DFT-LDA run on Hf3O (R-3c, no. 167) finished: calculated VBM–CBM gap = 0.00 eV
HSE run on Ir4S3OCl4 (P3m1) finished: calculated direct band gap = 2.492 eV
MACE-MPA-0 (machine-learned potential) run on CaMg2Ni2 (I4/mmm, no. 139) finished: Hill shear modulus = 25.65 GPa, aggregate Young's modulus Y (VRH) = 66.75 GPa, elastic stiffness coefficient c11 = 78.82 GPa, elastic stiffness coefficient c12 = 42.08 GPa, elastic stiffness coefficient c13 = 43.36 GPa, elastic stiffness coefficient c33 = 89.16 GPa
GGA-PBEsol run on Rh5PtAu2Zn4 (I4/mmm, no. 139) finished: ΔEf = -0.19 eV/atom
optB88-vdW run on In3Al3P2Sb4 (P3m1, no. 156) finished: calculated VBM–CBM gap = 0.00 eV
evGW@r²SCAN run on InGaSTe2 (Cc, no. 9), ε_biax = -1.5% in the (001) plane finished: calculated direct band gap = 2.522 eV
optB86b-vdW run on FeNi5 (P2/m, no. 10) finished: magnetic moment = 0.98 μB per atom
MS-B86bl run on ordered Zr2Ge0.5Si0.5 (I422, no. 97) finished: V/N = 19.7 A^3/atom